DFT results

Task: estimate the r²SCAN ΔSCF on r²SCAN+rVV10 geometries result for an O atom (in C3H9OSi; bonded to C and Si; accepting an H bond from O) of the adsorbed product of the step O-SiMe3* + H2O2 → O-SiMe2(OMe)* + H2O (earlier: SiMe3(NMe2) binds at O-H and loses NMe2 as HNMe2) on (101) face of alpha-cristobalite SiO2 carrying 4.9 hydroxyls per square nanometre as single silanols (surface coverage 0.61 nm⁻²) (remark: its lab check passed, but had no case like this; the product may have lower forms).
Answer: O 1s binding energy (referenced to the vacuum level of the adsorbate-free surface, calibrated to one measured line) 538.19 eV, oxygen 1s core-electron binding energy shift (ΔCEBE) from the same level in the substrate 0.22 eV, initial-state O 1s chemical shift referenced to the substrate signal 0.14 eV and relaxation contribution to the O 1s chemical shift with respect to the substrate peak 0.08 eV

Task: estimate the r²SCAN ΔSCF on r²SCAN+rVV10 geometries result for a surface O atom (bonded to 2 Al, and to Hf of the adsorbate; accepting an H bond from O; 0.1 Å above the adsorbate-free surface's top heavy atom) beside the adsorbed product of the step O-H* + Hf(MeCp)2Me(OMe) → O-Hf(MeCp)2(OMe)* + CH4 on hydroxylated α-Al2O3(0001) surface with 15.3 bridging OH groups per nm² (surface coverage 0.73 nm⁻²) (remark: its lab check passed, but had no case like this; the product may have lower forms).
Answer: O 1s binding energy (referenced to the vacuum level of the adsorbate-free surface, calibrated to one measured line) 533.50 eV, oxygen 1s core-electron binding energy shift (ΔCEBE) from the same level in the substrate -0.74 eV, initial-state O 1s chemical shift referenced to the substrate signal -0.46 eV and relaxation contribution to the O 1s chemical shift with respect to the substrate peak -0.28 eV

Task: estimate the PBEsol ΔSCF on r²SCAN+rVV10 geometries result for a surface O atom (bonded to 2 Hf, and to Mo of the adsorbate; 0.2 Å above the adsorbate-free surface's top heavy atom) beside the adsorbed product of the step MoO2Cl2 → MoO2Cl* + Cl* on bare monoclinic HfO2(-111) (coverage 0.76 per nm²) (remark: its lab check passed, but had no case like this; the product may have lower forms).
Answer: O 1s binding energy (referenced to the vacuum level of the adsorbate-free surface, calibrated to one measured line) 536.58 eV and oxygen 1s core-electron binding energy shift (ΔCEBE) from the same level in the substrate 0.93 eV